HSE06 gives N-doped amorphous In-Zn-O (one N_O, In:Zn = 1:3) (site: O, original first shell: 3 Zn at 1.98/2.03/2.04 Å + 1 In at 2.06 Å) (remark: a learned potential made the glass; not checked against measurements, and a related check on crystals missed; the RPA puts such levels lower in energy; one site in one model) a transition level ε(+1/-1) measured down from the CBM of 0.53 eV.
r2SCAN+rVV10 gives a single CO2 molecule on a pristine freestanding hexagonal SiO2 bilayer (in its well within the opening) a theoretical band gap at Γ for a periodic sheet of 84 atoms of 6.15 eV.
r2SCAN predicts that an O atom (bonded to 3 In and 1 Zn; 3.87 Å from the defect) at interstitial H (charge -1; as H on metal; nearest metals Zn at 1.7 Å, In at 1.8 Å, Zn at 2.8 Å, In at 2.8 Å and Ga at 2.9 Å) in amorphous InGaZnO4 (remark: such values missed their lab check; a learned potential made the glass; usually not the lowest form at this charge) has a ¹⁷O C_Q of 3.37 MHz and a quadrupole asymmetry parameter η of 0.59.
ωB97M(2)//PBE0-D3(BJ) gives the gas-phase reaction Te(OiPr)2 → Te(OH)(OiPr) + propene (remark: not checked against measurements) a ΔH_rxn at 298 K of 73.7 kJ mol⁻¹.
PBEsol gives N-doped tetragonal (P42/nmc) HfO2 with N on 9.38% of anion sites and charge-compensating O vacancies on 4.69% of O sites (σ = 0, Hf32O55N6 supercell) (remark: not checked against measurements; the tetragonal cell has distorted in this method) a shortest cell edge in the pseudocubic setting of 5.059 Å, an intermediate axis length of the pseudocubic unit cell of 5.060 Å and a max(a_pc, b_pc, c_pc) of 5.118 Å.
PBEsol on r2SCAN+rVV10 geometries predicts that a ferroelectric Pca2_1 Hf0.5Zr0.5O2(001) film sandwiched between Ti-terminated TiN(111) electrodes under short-circuit conditions (d = 8 cation planes, ordered cation sublattice, B1-phase TiN strained to be commensurate with the film, one domain, abrupt junctions, P referred to the cubic fluorite parent phase) (remark: the same calculation in HSE06 missed its lab check; the film became distorted at an interface) has an electron barrier Φ_e at the interface with negative bound polarization charge of 0.70 eV, an electron injection barrier at the electrode to which the polarization points of 0.44 eV, an E_F − E_V at the interface that the polarisation points away from of 3.31 eV and an E_F − E_V at the interface that the polarisation points towards of 3.57 eV.
CCSD(T)//ωB97X-D3(BJ) gives the gas-phase dissociative electron attachment e⁻ + Al(SiMe3)Cl → AlCl + SiMe3⁻ (remark: not checked against measurements) a minimum energy thermochemically required for the reaction at 0 K of 0.14 eV.
LDA predicts that Pca2₁ ZrO2 with 3.12% Y on cation sites and 1.56% F on anion sites (fully relaxed at zero stress, one Zr31YO63F special quasirandom structure, uniform switching path that exchanges the polar and spacer layers) (remark: the same calculation in r2SCAN+rVV10 missed its lab check; real films switch at far lower fields) has an intrinsic E_c from the steepest slope of the path (forward) of 10.1 MV/cm and an E_c,int from the path's maximum slope, backward direction of 8.7 MV/cm.